DFT results

ScRh3C (space group Pm-3m), r2SCAN structure / r2SCAN + SOC + Boltzmann transport with a constant mean free path (remark: the same calculation in r2SCAN missed its lab check; its Fermi surface is small, so slight doping could change this greatly) / low-field Hall coefficient R_0 at T = 295 K: 14.6 ×10⁻¹⁰ m³/C